Pd7YSi2 (space group I4/mmm) by SevenNet-l3i5 (machine-learned potential) (remark: without LO-TO splitting) => highest phonon wavenumber at q = 0 (without LO–TO splitting) 365 cm⁻¹
Ru4NbTi3(110) surface (space group P4/mmm), 8.7 Å thick film by DFT-PBEsol => surface energy σ 2.68 J/m2
MoMgN2 (space group P6_3/mmc) by rVV10 => calculated widest gap in the density of states around E_F 0.776 eV, calculated energy gap between occupied and unoccupied states 0.776 eV
Al3Co2Mn (space group P4/mmm) by DFT-PBEsol => E_form -0.49 eV atom⁻¹
Sc3Li5 (space group Cmmm) by DFT-HSE06 => Debye temperature derived from elastic moduli 303.4 K
Cr2Zr3N5(100) surface (space group C2/m), 13.1 Å thick film by DFT-r2SCAN => surface energy σ 1.81 J/m2
Ga9Ag2Mg3 (space group C2/m), Cu_Ag defect, 1/4 substitution by DFT-PBEsol => density of states within about 0.4 eV of the Fermi energy 0.295 states/eV per atom
Nb2MnS4Se2 (space group P3m1) by DFT-HSE06 (remark: not the ground state) => maximum spin magnetic moment on a single atom 3.780 Bohr magnetons
VTi3CN3(11-20) surface (space group R3m), 7.4 Å thick film by DFT-HSE06 => calculated E_g 0.00 eV
RhNb (space group Pmma), Cr_Nb defect (site 1 of 2), 1/12 substitution by MACE-MPA-0 (machine-learned potential) => substitutional energy 0.74 eV
Ag3Au(110) surface (space group Cmcm), 9.9 Å thick film by DFT-PBEsol => calculated E_g 0.00 eV
Ga7P2As5 (space group I-4m2), neutral Va_As defect (site 2 of 3), 28 atoms per supercell, pure elements as reference by DFT (LDA) (remark: doubtful: it includes the strain energy of another functional's geometry) => formation energy E_f 2.99 eV
Sc6Sb3AsSe2 (space group C2/m) by r2SCAN+D3(BJ) => volume 22.4 Å³/atom
Pd(311) surface (space group Fm-3m), 10.5 Å thick film by r2SCAN+SOC => electron work function 4.87 eV; vs observed: Pd (Fm-3m): work function 4.99 eV (value at 0 K, vacuum thermionic emission)
AlSc5Mg4(110) surface (space group P4/mmm), 5.0 Å thick film by DFT-HSE06 (remark: doubtful: it includes the strain energy of another functional's geometry) => surface energy σ 1.15 J/m2
InPd2Ti2(100) surface (space group P4/mbm), 14.7 Å thick film by HISS (remark: doubtful: it includes the strain energy of another functional's geometry) => surface energy σ 1.91 J/m2